Compound & Space group & Case & Functional & Remark & Electron effective mass [m_e] \\
\hline
CsRbLi2Cd2Te4 & C222 & - & DFT-PBEsol & - & 0.16 \\
BaMnP2S8 & No. 147 & - & DFT-r2SCAN & - & 1.75 \\
MgCdSn2O6 & No. 146 & - & PBEsol+D3 & - & 0.23 \\
W2Mo3S6Se4 & No. 8 & 2D form, 2 monolayers & optB88-vdW & - & 0.49 \\
AlB2P2As & No. 119 & - & DFT-PBEsol & doubtful & 0.38 \\
YCuS2 & P3m1 & - & MS1 & - & 0.77 \\
CaSn2S5 & No. 59 & 2D form, 1-layer-thick film & N12 & - & 0.34 \\
HfGeO4 & No. 141 & - & DFT-PBEsol & - & 0.45 \\
chalcopyrite CdSiSb2 & - & - & DFT-HSE06 & - & 0.06 \\
Ge2SeTe & No. 11 & - & optPBE-vdW & doubtful: the gap is so narrow that the bands may be inverted & 0.18 \\
BaBiBO4 & C2/m & - & DFT-r2SCAN & - & 0.78 \\
SrNiTeO6 & P312 & - & r²SCAN+rVV10 & - & 2.25 \\
LaMoN3 & No. 11 & - & TM & - & 1.08 \\
Ga4SiGeTe2 & No. 82 & - & DFT-PBEsol & - & 0.04 \\
Cd5S4Se & No. 82 & - & DFT (LDA) & - & 0.07 \\
Nb2Sn3S6Se4 & Cm & sheet, 1 layer & rVV10 & doubtful: the gap is so narrow that the bands may be inverted & 0.32 \\
Fr3YLu2S6 & No. 12 & - & HISS & doubtful & 0.41 \\
CaPdO3 & No. 63 & - & DFT-r2SCAN & - & 1.04 \\
ScNbPt2Sn2 & No. 31 & - & DFT-PBEsol & - & 0.57 \\
CsKLi2TiSe4 & P2 & - & DFT-PBEsol & doubtful & 1.78 \\
CsRb4Br5 & No. 71 & - & r²SCAN+D4+SOC & - & 0.39 \\
MgAc2O4 & No. 139 & - & SOGGA & - & 0.48 \\
ScBiS3 & P21/m & - & r²SCAN+SOC & - & 0.79 \\
ZrMoO4 & I41/amd & - & PBEsol+SOC & - & 0.82 \\
MoTe2 & No. 187 & 2D form, 2 monolayers & rVV10 & doubtful & 0.58 \\
K2MoOF5 & I4mm & - & DFT (LDA) & doubtful & 7.67 \\
Ba2SrCl6 & No. 71 & - & HISS & - & 0.41 \\
Ga2SiSe & I-42d & - & r²SCAN+rVV10 & - & 0.19 \\
Ir4As4Te3Se & R3 & - & DFT-r2SCAN & - & 0.37 \\
Cd8S6TeSe & No. 6 & - & SCAN & - & 0.12 \\
MgCd2Zn2Se5 & R3m & - & DFT (LDA) & - & 0.07 \\
K2SeSO8 & No. 1 & - & mBJ & doubtful & 6.05 \\